{"formula": "MoS2 (molybdenum disulphide)", "case": "recoiling Mo atom, 2H polytype, bonded to 6 S, 150-atom cell at 0 K, at r2SCAN+rVV10's lattice, kicked along [-0.32 1 -0.68 -0.47], 16° from pointing at a bonded neighbour, on a line that passes 0.7 Å from the S atom 2.3 Å ahead", "xc": "r²SCAN molecular dynamics", "remark": "not checked against measurements; from the kinematics of one head-on collision with a free atom", "threshold H ion energy for any lasting displacement damage [eV]": 525, "threshold He ion energy for any lasting displacement damage [eV]": 140, "threshold B ion energy for any lasting displacement damage [eV]": 59.3, "threshold F ion energy for any lasting displacement damage [eV]": 39.1, "threshold Ar ion energy for any lasting displacement damage [eV]": 26.0, "threshold As ion energy for any lasting displacement damage [eV]": 21.9}
{"formula": "WS2 (tungsten disulphide)", "case": "recoiling W atom, 2H polytype, bonded to 6 S, 150-atom cell at 0 K, at r2SCAN+rVV10's lattice, kicked along [-1 0.73 0.27 -0.02], 55° from pointing at a bonded neighbour, on a line that passes 0.8 Å from the W atom 3.1 Å ahead", "xc": "r²SCAN molecular dynamics", "remark": "not checked against measurements; from the kinematics of one head-on collision with a free atom", "threshold H ion energy for any lasting displacement damage [eV]": 2260, "threshold He ion energy for any lasting displacement damage [eV]": 589, "threshold B ion energy for any lasting displacement damage [eV]": 234, "threshold F ion energy for any lasting displacement damage [eV]": 145, "threshold Ar ion energy for any lasting displacement damage [eV]": 83.7, "threshold As ion energy for any lasting displacement damage [eV]": 59.7}
{"formula": "SiC (silicon carbide)", "sg": "P6_3mc, no. 186", "case": "recoiling C atom, 4H polytype, on one of the polytype's inequivalent sites, bonded to 4 Si, 192-atom cell at 0 K, kicked about 3° off [000-1], 3° from pointing at a bonded neighbour, on a line that passes 0.1 Å from the Si atom 1.9 Å ahead", "xc": "r²SCAN molecular dynamics", "remark": "not checked against measurements; from the kinematics of one head-on collision with a free atom", "threshold H ion energy for any lasting displacement damage [eV]": 325, "threshold He ion energy for any lasting displacement damage [eV]": 124, "threshold B ion energy for any lasting displacement damage [eV]": 93.3, "threshold F ion energy for any lasting displacement damage [eV]": 98.0, "threshold Ar ion energy for any lasting displacement damage [eV]": 131, "threshold As ion energy for any lasting displacement damage [eV]": 195}
{"formula": "AlSb (aluminum antimonide)", "sg": "F-43m, no. 216", "case": "recoiling Al atom, bonded to 4 Sb, 144-atom cell at 0 K, kicked about 3° off [111], 3° from pointing at a bonded neighbour, on a line that passes 0.1 Å from the Sb atom 2.7 Å ahead", "xc": "r²SCAN molecular dynamics", "remark": "not checked against measurements; from the kinematics of one head-on collision with a free atom", "threshold H ion energy for any lasting displacement damage [eV]": 90.0, "threshold He ion energy for any lasting displacement damage [eV]": 27.8, "threshold B ion energy for any lasting displacement damage [eV]": 15.3, "threshold F ion energy for any lasting displacement damage [eV]": 12.9, "threshold Ar ion energy for any lasting displacement damage [eV]": 13.0, "threshold As ion energy for any lasting displacement damage [eV]": 16.1}